DFT results

crystal & space group & method & elastic constant C44 [GPa] & Poisson's ratio (Hill average) & longitudinal speed of sound in a polycrystal [km/s] & transverse speed of sound in a polycrystal [km/s] & elastic Debye temperature [K] \\
\hline
As1 Cd1 I1 Zn1 & R3m & PET-MAD-S 1.6+D3(BJ) (machine-learned potential) & 6.44 & 0.338 & 3.016 & 1.491 & 160.2 \\